DFT results

| formula | space group | system | functional | result |
|---|---|---|---|---|
| Cu₂GaBS₄ | I-4, No. 82 | - | r2SCAN | compression modulus 101 GPa |
| Pb₇ZnTi₈O₂₄ | Pm, No. 6 | - | B3LYP | magnetic moment per atom 0.00 μB per atom |
| ScMnRh₂ | P4/mmm, No. 123 | - | r2SCAN | mass per unit volume 8.36 g/cm^3; formation energy ΔEcp relative to the most competing phases -12 meV atom⁻¹; cohesive energy per atom 5.33 eV atom⁻¹; DOS at the Fermi level 0.39 per eV per atom |
| Ni₄ScSb₃O₁₂ | P1, No. 1 | - | r2SCAN+U+rVV10 | shear modulus 79 GPa; modulus of elasticity in tension 200 GPa |
| CaZrGeO₅ | P-1, No. 2 | - | r2SCAN | V/N 13.3 Å3/atom |
| NaLuS₂ | R-3m, No. 166 | - | RPA on RPBE's orbitals, for r2SCAN+rVV10's lowest face | RPA surface energy 0.59 J m⁻² |
| Nb₂In(110) surface | I4/mmm, No. 139 | - | r2SCAN | work function 4.45 eV |
| chalcopyrite CdSiAs₂ | - | temperature: 300, doping: 18 | r2SCAN | inertial effective mass at 300 K for electron doping of 10¹⁸ cm⁻³ 0.09 m₀; n-type Fermi surface complexity factor Nv*K* (10¹⁸ cm⁻³, 300 K) 0.90; (S²σ)_max for electron doping (CRTA, τ = 10 fs, T = 300 K) 1.1 μW/(cm K²); maximum n-type power factor along the best axis at 300 K (τ = 10 fs) 1.2 μW/(cm K²); n-type PF_best/PF_worst at 300 K and the optimal doping for the best axis 1.1; (S²σ)_max for hole doping (CRTA, τ = 10 fs, T = 300 K) 12.5 μW/(cm K²) |